DFT results

We ran HSE06 hybrid DFT on ordered Mg0.25Hg0.75O (P-43m, cubic) (remark: without LO-TO splitting) and found that its highest phonon wavenumber at q = 0 (without LO–TO splitting) is 497 cm⁻¹.

We ran DFT-LDA on SnGeBi2Te5 (R3m, rhombohedral) (+2.4% strain along [1-100], no Poisson relaxation) and found that its calculated Eg (direct) is 0.291 eV.